At the r2SCAN level, CuAmOTe (P4/nmm, #129) shows a Cu 3d partial density of states at the Fermi level per eV per Cu atom of 0.21, an Am 6d partial density of states at the Fermi level per eV per Am atom of 0.078, an Am 5f partial density of states at the Fermi level per eV per Am atom of 1.19, an O 2p partial density of states at the Fermi level per eV per O atom of 0.12, a Te 5s partial density of states at the Fermi level per eV per Te atom of 0.009 and a Te 5p partial density of states at the Fermi level per eV per Te atom of 0.48.

At the r2SCAN level, Hf2Rh5Pt (Pbam, #55) shows an interband imaginary permittivity ε″ at 3 eV of 26 and an interband imaginary permittivity ε″ at 5 eV of 11.

According to r2SCAN+U, Co4InO8 (C2/m) has a C11 of 339 GPa, a C12 of 86.2 GPa, a C13 of 69.9 GPa, a C22 of 332 GPa, a C23 of 62.6 GPa and a C33 of 192 GPa.

According to r2SCAN+U, LiBa2PuO6 (Fm-3m) has a number of electrons in occupied 5p states per Ba atom of 5.9, a Ba 5p-band center vs. VBM (occupied states) of -10.69 eV, a number of electrons in occupied 6d states per Pu atom of 1.8, a Pu 6d-band center vs. VBM (occupied states) of -3.19 eV, a number of electrons in occupied 5f states per Pu atom of 4.8 and a Pu 5f-band center vs. VBM (occupied states) of -1.90 eV.

According to r2SCAN+U, MgNi2WO6 (R3, #146) has a V_zz(Mg) of 0.72 ×10²¹ V/m², an asymmetry parameter of the electric field gradient at Mg of 0.00, an absolute value of eQV_zz/h at the magnesium nucleus of 3.45 MHz, a highest-frequency Mg NQR line of 1.03 MHz, a V_zz(W) of 5.00 ×10²¹ V/m² and an asymmetry parameter of the electric field gradient at W of 0.00.

According to r2SCAN, LaMgNi2Ga2 (P-3m1, #164) has a formation enthalpy of -0.49 eV per atom.

According to r2SCAN, Ca2ScRh5Ge2 (P4/mbm, #127) has a CIELAB lightness L* of 74, a CIELAB a* of 1, a colour coordinate b* of 10 and a CIE 1976 a,b chroma of 10.

At the r2SCAN level, Cs2TlSbF6 (R3, #146) shows a calculated smallest same-k valence-to-conduction gap with SOC of 3.83 eV.